Simulation summary

r2SCAN+rVV10 gives an indium-for-zinc substitution in zinc-blende ZnS [F-43m, cubic] (substituted fraction x = 1/16) a calculated widest gap near the Fermi level of 2.016 eV and a calculated gap between filled and empty levels of 0.000 eV. When undoped ZnS (zinc blende, F-43m) is measured, the band gap is 3.7 eV.
GGA-PBEsol gives the (111) face of fcc rhodium (10.9-Å-thick slab) a surface energy of 2.4 J/m².
r²SCAN predicts that an arsenic substitutional (site 2 of 2) in R8 germanium [R-3, rhombohedral] (substituted fraction x = 1/32) has a lattice constant a of 9.918 Å, a lattice constant c of 5.926 Å, a mean distance from the doped site to its 4 nearest neighbours of 2.546 Å and a change in volume per atom of 0.797 %.
HSE06@PBE predicts that the (010) surface of MgCdZn2O4 [Cm] (5.1 Å film) has an ionization energy of 7.1 eV.
HSE predicts that the (111) face of β-lead fluoride (6.9-Å-thick slab) has an electron affinity of 1.8 eV.
GGA-PBEsol predicts that a palladium-for-copper substitution (site 1 of 3) in CoCu5 [P-3m1, trigonal] (dopant: Pd, 5%) has a lattice constant a of 2.513 Å, a lattice constant c of 12.40 Å, a mean distance from the doped site to its 12 nearest neighbours of 2.538 Å and a change in volume per atom of 1.665 %.
RPBE predicts that ZrNbO4 [P-4m2] (remark: doubtful) has a density of states within about 0.4 eV of the Fermi level of 0.515 states/eV per atom.
GGA-PBE gives ordered Zr0.5Ti0.5H [Pm, monoclinic] a mean distance from Zr to its 4 nearest neighbours of 2.023 Å.
r²SCAN predicts that SnSi4C3Ge2 [R3m, rhombohedral] has a density of states within about 0.2 eV of the Fermi level of 0.108 states/eV per atom.
GGA-PBEsol predicts that NbCrAlC [P-6m2] has a volume of 13 Å³ per atom.
PBE+D3(BJ) gives a sheet of rhombohedral BiI3 [R-3] (4 layers) a cleavage energy of 0.2 J/m².
PBE+D3(BJ) predicts that NiTiCl6 [R3, rhombohedral] has a lattice constant a of 5.989 Å, a lattice constant c of 17.23 Å, a density of 2.972 g/cm³, a mean distance to the nearest neighbour of 2.353 Å and a mean spacing of the layers of 5.743 Å.
HSE06@PBE predicts that the (010) face of cotunnite-type calcium hydride [Pnma, orthorhombic] (3.5-Å-thick slab) has a calculated band gap of 4.9 eV.
GGA-PBEsol gives the (111) face of AuSn2 [Fm-3m, cubic] (15.4-Å-thick slab) a surface energy of 0.5 J/m².
HSE06@PBE gives a sheet of Ge2Sb2Se5 [P-3m1] (2 layers) an electron affinity of 4.6 eV.
LDA gives Al8C3Ge3 [Cm, monoclinic] a formation energy of 0.1 eV per atom.
LDA gives the (0001) face of ordered Sn0.5Ge0.5 [P-6m2, hexagonal] (H-passivated thin film, t = 7.2 Å) a surface energy relative to the bulk and H2 molecules of 0.285 J/m².
r2SCANh predicts that the (100) face of HfSi4C5 [I-4, tetragonal] (3.5-Å-thick slab) (remark: doubtful: so small a gap may close between the k-points) has a calculated band gap of 0.1 eV.
GGA-PBEsol predicts that HfSiC2 [P3m1, trigonal] (remark: doubtful: it includes the strain energy of another functional's geometry) has a formation energy of -0.1 eV per atom.
r²SCAN predicts that a magnesium-for-bismuth substitution (site 2 of 3) in a sheet of Bi3SbTe6 (substituted fraction x = 1/6) has a lattice constant a of 4.331 Å, a lattice constant b of 7.537 Å, a height between the outermost atoms of 7.589 Å, a mean distance from the doped site to its 6 nearest neighbours of 3.030 Å and a change in area per atom of -1.526 %.
revPBE+D3(BJ) predicts that a two-dimensional (2D) nanosheet of MgCd2Cl6 [P-31m, trigonal] (1 layer thick) has a calculated smallest direct gap of 4.504 eV.
PBE+D3(BJ) predicts that Cu2InGaO4 [P-3m1] has a calculated widest gap near the Fermi level of 0.370 eV and a calculated gap between filled and empty levels of 0.370 eV.
GGA-PBEsol gives a neutral selenium vacancy (3-fold site) in zirconium diselenide [Pca2_1, orthorhombic] (24-atom cell, Se-rich growth conditions) a formation energy of 3.0 eV.
GGA-PBE predicts that the (100) surface of LaPd2Si2 [I4/mmm] (8.6 Å film) has a mean distance to the nearest neighbour of 2.579 Å, a distance between the film's outermost nuclei of 6.561 Å and a shortest distance between two atoms of 2.382 Å.